[r2SCAN] polar orthorhombic hafnia [No. 29], N replacing O next to Si replacing Hf, charge-state-specific ground-state geometry (remark: not checked against measurements): lowest principal value of the elastic dipole tensor for q = +1, EF = E_VBM (positive = expansive) = -6.4 eV, intermediate principal value of the force dipole tensor (elastic dipole, positive for dilation of the crystal) in the +1 charge state, EF at the valence band top = 1.7 eV, maximum eigenvalue of the elastic dipole tensor Pij for q = +1 and EF = E_VBM (positive = expansive) = 12.7 eV
[RPBE//r2SCAN+rVV10] initially bare Mo(110), after adsorbing 4.8 N per nm², reaction N(g) → N(surface), 0.84 nm² cell (remark: r2SCAN+rVV10 missed its lab check): avg. reaction energy, zero to current coverage = -6.48 eV
[HISS] C vacancy near the interface of SiO2 on 4H-SiC(11-20), 3.8 Å into the 4H-SiC from interface 2, at a site bonded to 4 Si, Fermi level at the VBM of 4H-SiC, against graphite (remark: one site in one model; not checked against measurements): formation energy of the +2 charge state = 1.50 eV
[harmonic free energies on rev-vdW-DF2] layer of H adatoms on the Si-terminated (110) surface of Mo5Si3, 1.01 nm² of surface per periodic cell (remark: not checked against measurements; rough, and ignores reactions): equilibrium surface coverage at 200 °C under 10 Pa of H2 = 1.0 per nm², equilibrium surface coverage at 300 °C under 10 Pa of H2 = 0.0 per nm², equilibrium surface coverage at 400 °C under 10 Pa of H2 = 0.0 per nm²
[ωB97M-V//r2SCAN+rVV10] hydroxylated (0001) surface of α-Al2O3 with a bridging OH density of 15.3 nm⁻², reaction O-H* + Al(OiPr)3 → O-Al(OiPr)2* + iPrOH (first ligand exchange), cell cross-section 1.37 nm² parallel to the surface (remark: r2SCAN+rVV10 missed its lab check on barriers): transition-state energy relative to the adsorbed state = 0.46 eV, energy of the transition state above the separated reactants = -2.62 eV
[r2SCAN-D4//ωB97X-D3(BJ)] gaseous ZnMe(NMe2), name: (dimethylamido)(methyl)zinc (remark: not checked against measurements): vertical ionisation energy (VIE) = 7.33 eV
[rev-vdW-DF2 with spin-orbit coupling] AbA/BaB/AbA/BaB-stacked 4-layer WSe2, sites labeled bottom to top, uppercase for anions and lowercase for cations (remark: not checked against measurements): wavefunction weight on layer 1 from the bottom at the conduction band edge Ec = 14 %, wavefunction weight on layer 2 from the bottom at the conduction band edge Ec = 36 %, wavefunction weight on layer 3 from the bottom at the conduction band edge Ec = 36 %, wavefunction weight on layer 4 from the bottom at the conduction band edge Ec = 14 %
[r2SCAN] hexagonal pentatitanium trisilicide [No. 193], Pt diffusion via vacancies, on the Ti sublattice, in a pair with one Ti vacancy (remark: a lower electronic state may exist): m_Pt, lowest-energy state = 0.01 Bohr magnetons, relaxation volume Ω_rel of the lowest-energy state = -10.7 Å^3, shortest Pt-Si distance in the lowest-energy state = 2.51 Å, shortest Pt-Ti distance in the lowest-energy state = 2.69 Å
[HSE06-D3//r2SCAN+rVV10] BuPO3H2 adsorbed on amorphous SiO2 with 4.1 F per nm², coverage 0.69 × 10¹⁴ cm⁻², molecular state (remark: not checked against measurements; one small patch, and a learned potential made the glass; the surface is metastable, as it has a lower form): adsorption energy, defined as E(adsorbate/surface) − E(surface) − E(free adsorbate) = -1.50 eV
[transition-state theory on rev-vdW-DF2//r2SCAN+rVV10] bare Cu(111), reaction [C8H20NSi]* + HfCp(NMe2)3 → NMe2* + [C8H20NSi]Hf(C5H5)(NMe2)2* (HfCp(NMe2)3 = (cyclopentadienyl)tris(dimethylamido)hafnium) at a full inhibitor layer of butyl(dimethylamino)dimethylsilane (bound by SiMe2(nBu)(NMe2) → SiC8H20N* + ½ H2; 1.3 per nm²), 1.48 nm² cell, gas at 10 Pa (remark: not checked against measurements; a structure isn't fully relaxed; from a constrained structure, not a true saddle; the final products' energy is unknown; with estimated vibrations): log10 of the net rate per site in s⁻¹ at 150 °C, ignoring competing reactions = -26.6, log10 of the net rate per site in s⁻¹ at 250 °C, ignoring competing reactions = -22.0, log10 of the net rate per site in s⁻¹ at 350 °C, ignoring competing reactions = -18.9
[HSE06 ΔSCF on r2SCAN+rVV10 geometries] amorphous InGaZnO4 with 6.9 OH per nm², O atom (in AlClHO; bonded to H and Al, and to Zn of the surface) of the adsorbed product of the step O-AlCl2* + H2O → O-AlCl(OH)* + HCl (earlier: AlCl3 monomer binds at O-H and loses Cl as HCl), coverage 0.86 per nm² (remark: its lab check passed, but had no case like this; one small patch, and a learned potential made the glass; the surface is metastable, as it has a lower form; the product may have lower forms): O 1s core ionization energy (relative to the vacuum level of the surface with no adsorbate, calibrated using one experimental peak) = 536.65 eV, ΔBE(O 1s) vs. the substrate peak = 2.12 eV
[RPBE] NiAl (CsCl prototype) with Al replaced by Ru at the Σ5 [001](310) STGB, solute concentration per unit boundary area: 1.29 nm⁻² (remark: not checked against measurements): ΔE_seg, most stable site, referenced to the like site in bulk NiAl (negative for binding) = -0.57 eV
[rev-vdW-DF2] adsorbed cyclo[CH(SiH3)CHCHCHCH] on the Ru/Si-terminated CsCl-type RuSi(110) surface (remark: this method missed its lab check): energy of adsorption (negative = exothermic) = -2.48 eV, E_form (ref. SiH4(g), CH4(g), H2(g)) = 3.52 eV
[ωB97M-V/SMD//B3LYP-D4] aqueous cleavage of the Si-C bond of Si(OH)3-C2H5 (a cluster model of a low-k film, as made or after a plasma) by F⁻, 3 additional explicit H₂O, etchant at 1 mol L⁻¹, associative reaction path (remark: this method missed its lab check; the change with temperature is unreliable): Gibbs free energy barrier at 80 °C (largest rise from the reactants or any preceding minimum) = 182.6 kJ mol⁻¹, log10 of the pseudo-first-order Eyring rate constant per bond in s⁻¹ at 80 °C and 1 mol/L etchant = -14.1
[r2SCAN] polar orthorhombic (Pca21) Hf0.5Zr0.5O2 with Sc on 3.12% of the cation sites and Ta on 3.12% of the cation sites, zero stress, one Hf15Zr15ScTaO64 SQS supercell, best unconstrained minimum-energy path found for switching 32 f.u. (remark: not checked against measurements): polarization reversal barrier = 61.3 meV per formula unit
[PBEsol] fluorinated β-Ga2O3(010), with 2.9 terminal F and 8.7 bridging F per nm², band of the antisymmetric Ga-F stretch of F bonded to two Ga (mixed with the skeletal bend at Ga bonded to two F and three O; 4 modes per cell), cell covering 1.4 square nanometres (remark: not checked against measurements; rough, from few k-points): infrared band strength per cell, summed over the two in-plane axes = 420 km/mol
[PW6B95-D3(BJ)//ωB97X-D3(BJ)] AlF3 + SiH4 → Al(SiH3)F2 + HF (silylation, gas phase) (remark: not checked against measurements): ΔH_rxn at 298 K = 158.2 kJ mol⁻¹
[r2SCAN-D4//ωB97X-D3(BJ)] gas-phase dissociation tBu-amd → (CH3)2CNC(CH3)NC(CH3)3 + CH3, parent molecule: the neutral radical of the N,N'-di-tert-butylacetamidinato ligand (remark: not checked against measurements): energy required to break the bond at T = 0 K = 0.67 eV
[r2SCAN+rVV10] polar orthorhombic (Pca21) Hf0.5Zr0.5O2 with Ca on 3.12% of the cation sites and compensating vacancies on 1.56% of the O sites, biaxially strained (+1%) (111) film, single Zr16Hf15CaO63 SQS, coherent polarization reversal by exchange of the polar and nonpolar spacer layers (remark: this method missed its lab check; real films switch at far lower fields): ideal coercive field from the steepest point of the switching energy profile, forward = 10.0 MV/cm, intrinsic coercive field from the maximum slope of the switching path, backward = 10.1 MV/cm
[r2SCAN + Boltzmann transport with a constant mean free path] L12 LaSn3 [Pm-3m], r2SCAN structure (remark: this method missed its lab check): nH(295 K) from the magnitude of the mean Hall coefficient = 6.57 ×10²² cm⁻³, Hall mobility at 295 K normalized to a 1 nm mean free path = 0.995 cm²/Vs
[r2SCAN+rVV10] double Cl substitution at adjacent upper and lower S sites of an isolated 2H-MoS2 monolayer (remark: a lower bound, as the guest's own compounds aren't counted; not checked against measurements): E^f(q = 0) at the Mo-rich limit, Cl chemical potential set by gaseous Cl2 = -1.00 eV, E^f(q = 0) at the S-rich limit, Cl chemical potential set by gaseous Cl2 = 1.77 eV
[LC-ωPBE-D3(BJ)/SMD//B3LYP-D4] aqueous cleavage of the B-N bond of B(OH)2-NHB(NH2)2 (a cluster model of boron nitride) by F⁻, 3 additional explicit H₂O, etchant at 1 mol L⁻¹, associative reaction path (remark: this method missed its lab check): Gibbs free energy barrier at 25 °C (largest rise from the reactants or any preceding minimum) = 81.2 kJ mol⁻¹, log10 of the pseudo-first-order Eyring rate constant per bond in s⁻¹ at 25 °C and 1 mol/L etchant = -1.4
[HSE06] hydrogen interstitial near the interface between monoclinic HfO2(001) and amorphous SiO2, depth of 0.5 Å in amorphous SiO2 from interface 2, 1 O neighbor(s) in charge state +1, 2 Hf neighbor(s) in charge state -1 (remark: one site in one model): net spin magnetic moment in charge state +1 = 0.00 Bohr magnetons, distance from the H atom to its nearest bonded neighbor, O, in the +1 charge state = 0.966 Å, IAO-based partial atomic charge on H at total charge +1 = 0.41 e
[PBEsol] rutile TiO2/ZrO2 (100) superlattice, 1 and 1 cation planes in turn, stress-free, space group Cmc21 (remark: not checked against measurements): lowest non-acoustic phonon frequency at the gamma point (24-atom cell, LO-TO splitting omitted) = 61 cm^-1, maximum optical phonon frequency at Γ (24-atom cell, LO–TO splitting neglected) = 800 cm^-1